Computed values

1. cubic SnPtS (P2₁3), face: (1 0 0), atoms: as cut: a search for surface states (r²SCAN) calculated part of the energy gap E_g taken up by surface states 0.88 eV
2. tetragonal Ba₆Al₂O₁₀ (I4/m): a search for surface states (r²SCAN) calculated part of the energy gap E_g taken up by surface states 0.20 eV, calculated band gap narrowing due to occupied surface states 0.20 eV, calculated extent of unoccupied surface states into the band gap 0.00 eV
3. LN-type zinc metatitanate, face: (1 1 0): a search for surface states (r²SCAN) (remark: may differ on a face or cut of like energy) calculated part of the energy gap E_g taken up by surface states 0.00 eV, calculated band gap narrowing due to occupied surface states 0.00 eV, calculated extent of unoccupied surface states into the band gap 0.00 eV
4. La2GaN3 (C2/c), face: (0 1 0), atoms: as cut: a search for surface states (r²SCAN) calculated part of the energy gap E_g taken up by surface states 1.51 eV, calculated band gap narrowing due to occupied surface states 0.34 eV, calculated extent of unoccupied surface states into the band gap 1.18 eV
5. trigonal AlSiTe₃ (P3̄1m): a search for surface states (r²SCAN) calculated part of the energy gap E_g taken up by surface states 0.01 eV, calculated band gap narrowing due to occupied surface states 0.01 eV, calculated extent of unoccupied surface states into the band gap 0.00 eV
6. monoclinic ZnCu₂SiTe₂S₂ (C2): a search for surface states (r²SCAN) (remark: a learned potential puts a cut that couldn't be used 0.09 J/m² lower) calculated part of the energy gap E_g taken up by surface states 0.61 eV, calculated band gap narrowing due to occupied surface states 0.06 eV, calculated extent of unoccupied surface states into the band gap 0.55 eV
7. monoclinic Ti₂Sc₂O₇ (C2/m), face: (1 1 1), atoms: as cut: a search for surface states (r²SCAN) calculated part of the energy gap E_g taken up by surface states 1.40 eV, calculated band gap narrowing due to occupied surface states 0.60 eV, calculated extent of unoccupied surface states into the band gap 0.80 eV
8. monoclinic ZnCu₂SiTe₂Se₂ (C2): a search for surface states (r²SCAN+rVV10) (remark: a learned potential puts a cut that couldn't be used 0.07 J/m² lower) calculated part of the energy gap E_g taken up by surface states 0.84 eV
9. orthorhombic Sr₂PbO₄ (strontium orthoplumbate) (Pbam), face: (1 1 1), atoms: as cut: a search for surface states (r²SCAN) calculated part of the energy gap E_g taken up by surface states 0.96 eV, calculated band gap narrowing due to occupied surface states 0.91 eV, calculated extent of unoccupied surface states into the band gap 0.05 eV
10. cubic SnPtTe (P2₁3): a search for surface states (r²SCAN) (remark: may differ on a face or cut of like energy; a narrow gap among heavy atoms, without spin-orbit coupling) calculated part of the energy gap E_g taken up by surface states 0.17 eV
11. orthorhombic Cu₂SrGeSe₄ (Ama2), face: (1 0 0): a search for surface states (r²SCAN) calculated part of the energy gap E_g taken up by surface states 0.00 eV, calculated band gap narrowing due to occupied surface states 0.00 eV, calculated extent of unoccupied surface states into the band gap 0.00 eV
12. defect chalcopyrite zinc gallium selenide, face: (1 0 2): a search for surface states (r²SCAN) calculated part of the energy gap E_g taken up by surface states 0.59 eV, calculated band gap narrowing due to occupied surface states 0.59 eV, calculated extent of unoccupied surface states into the band gap 0.00 eV
13. orthorhombic Al₂ZnGeN₄ (Pmn2₁): a search for surface states (r²SCAN) (remark: may differ on a face or cut of like energy) calculated part of the energy gap E_g taken up by surface states 1.86 eV, calculated band gap narrowing due to occupied surface states 0.94 eV, calculated extent of unoccupied surface states into the band gap 0.92 eV
14. cubic AlAcO₃ (Pm3̄m), face: (1 1 0): a search for surface states (r²SCAN) calculated part of the energy gap E_g taken up by surface states 0.79 eV, calculated band gap narrowing due to occupied surface states 0.44 eV, calculated extent of unoccupied surface states into the band gap 0.35 eV
15. tetragonal SnBeAg₂Te₄ (I4̄): a search for surface states (r²SCAN+rVV10) (remark: may differ on a face or cut of like energy) calculated part of the energy gap E_g taken up by surface states 0.34 eV, calculated band gap narrowing due to occupied surface states 0.11 eV, calculated extent of unoccupied surface states into the band gap 0.23 eV
16. AgCuMgSiTe4 (I-4), face: (1 0 2): a search for surface states (r²SCAN+rVV10) calculated part of the energy gap E_g taken up by surface states 0.47 eV, calculated band gap narrowing due to occupied surface states 0.00 eV, calculated extent of unoccupied surface states into the band gap 0.47 eV